{"formula": "δ-NiIn", "sg": "Pm-3m", "xc": "DFT-r2SCAN", "mean Bader basin volume (Ni) [Å³]": 13.7, "mean Bader basin volume (In) [Å³]": 16.5}
{"formula": "Sr3CuIrO6", "sg": "C2/c", "xc": "DFT-r2SCAN", "mean Bader basin volume (Sr) [Å³]": 16.1, "mean Bader basin volume (Cu) [Å³]": 11.8, "mean Bader basin volume (Ir) [Å³]": 11.8, "mean Bader basin volume (O) [Å³]": 13.3}
{"formula": "Y3Ru2Au", "sg": "P4/mmm", "xc": "DFT-r2SCAN", "mean Bader basin volume (Y) [Å³]": 14.8, "mean Bader basin volume (Ru) [Å³]": 25.8, "mean Bader basin volume (Au) [Å³]": 28.2}
{"formula": "RaSr3Ti4O12", "sg": "P4/mmm", "xc": "DFT-r2SCAN", "mean Bader basin volume (Ra) [Å³]": 22.1, "mean Bader basin volume (Sr) [Å³]": 15.6, "mean Bader basin volume (Ti) [Å³]": 6.8, "mean Bader basin volume (O) [Å³]": 12.5}
{"formula": "SrIn2Sn2", "sg": "I4/mmm", "xc": "DFT-r2SCAN", "mean Bader basin volume (Sr) [Å³]": 23.6, "mean Bader basin volume (In) [Å³]": 29.4, "mean Bader basin volume (Sn) [Å³]": 35.3}
{"formula": "ilmenite NaBiO3", "sg": "R-3", "xc": "DFT-r2SCAN", "mean Bader basin volume (Na) [Å³]": 8.6, "mean Bader basin volume (Bi) [Å³]": 13.2, "mean Bader basin volume (O) [Å³]": 16.6}
{"formula": "CaRhTeO6", "sg": "P312", "xc": "DFT-r2SCAN", "mean Bader basin volume (Ca) [Å³]": 12.3, "mean Bader basin volume (Rh) [Å³]": 11.0, "mean Bader basin volume (Te) [Å³]": 8.7, "mean Bader basin volume (O) [Å³]": 14.1}
{"formula": "Y2MgRu2", "sg": "P4/mbm", "xc": "DFT-r2SCAN", "mean Bader basin volume (Y) [Å³]": 16.3, "mean Bader basin volume (Mg) [Å³]": 7.9, "mean Bader basin volume (Ru) [Å³]": 32.4}